| Compound | Space group | System | Theory | Remark | Result |
|---|---|---|---|---|---|
| Pb6SSe4Te | #1 | neutral V_Se defect (site 2 of 4), pure-element reservoirs, 36-atom supercell | HSE06 | doubtful: it includes the strain energy of another functional's geometry | defect formation energy 2.41 eV |
| FeCo2Al8 | #71 | - | TM | not the ground state; doubtful: it includes the strain energy of another functional's geometry | energy of formation -0.31 eV/atom |